At the rev-vdW-DF2//r2SCAN+rVV10 level, the reaction O-H* + HfCl4 → O-HfCl3* + HCl on a-SiO$_2$ slab with 4.1 surface OH per nm² (1.45 nm² supercell) (remark: r2SCAN+rVV10 missed its lab check on barriers; one patch of a glass that a learned potential made; the slab has a lower form) shows an activation barrier (from the adsorbed state) of 0.57 eV and a transition-state energy (relative to the separated reactants) of -0.47 eV.